Calculated properties

## wurtzite GaN with B on 4.17% of the cation sites, (0001) film at +2% biaxial strain, one quasi-random Ga46B2N48 cell
DFT (r2SCAN) results
remark: the same calculation in r2SCAN+rVV10 missed its lab check
optical permittivity perpendicular to c: 5.56
optical permittivity along c: 5.56

## wurtzite-structure AlN with 16.7% of its cation sites occupied by La, (0001) film, +2% biaxial strain, one Al40La8N48 SQS
DFT-PBEsol results
remark: the same calculation in r2SCAN+rVV10 missed its lab check
optical permittivity perpendicular to c: 5.66
optical permittivity along c: 5.76

## wurtzite AlN doped with Hf (6.25% of cation sites), charge-compensated by cation vacancies (2.08% of cation sites), (0001) film, -2% biaxial strain, one Al44Hf3N48 SQS
DFT-PBEsol results
remark: the same calculation in r2SCAN+rVV10 missed its lab check
optical permittivity perpendicular to c: 4.75
optical permittivity along c: 5.02

## scandium-doped wurtzite AlN (33.3% of cation sites) with dopants filling consecutive basal planes in turn, unstrained Al32Sc16N48 supercell
DFT (r2SCAN) results
remark: the same calculation in r2SCAN+rVV10 missed its lab check
optical permittivity perpendicular to c: 5.05
optical permittivity along c: 5.05

## strontium- and tin-codoped wurtzite AlN, with 4.17% and 4.17% of cation sites occupied, respectively, fully relaxed, single Al44Sr2Sn2N48 SQS
hybrid DFT (HSE06) results
remark: the same calculation in r2SCAN+rVV10 missed its lab check
optical permittivity perpendicular to c: 4.32
optical permittivity along c: 4.48

## calcium- and titanium-codoped wurtzite GaN, with 16.7% and 16.7% of cation sites occupied, respectively, fully relaxed, single Ga32Ca8Ti8N48 SQS
DFT (LDA) results
remark: the same calculation in r2SCAN+rVV10 missed its lab check
optical permittivity perpendicular to c: 6.51
optical permittivity along c: 6.69

## wurtzite-structure Al0.75Sc0.25N with 2.08% of its cation sites occupied by Gd, fully relaxed, single Al35Sc12GdN48 SQS
hybrid DFT (HSE06) results
remark: the same calculation in r2SCAN+rVV10 missed its lab check
optical permittivity perpendicular to c: 4.67
optical permittivity along c: 4.85

## wurtzite AlN with Ca on 25% of the cation sites and Zr on 25% of the cation sites, stress-free, one quasi-random Al24Ca12Zr12N48 cell
hybrid DFT (HSE06) results
remark: the same calculation in r2SCAN+rVV10 missed its lab check
optical permittivity perpendicular to c: 5.07
optical permittivity along c: 5.23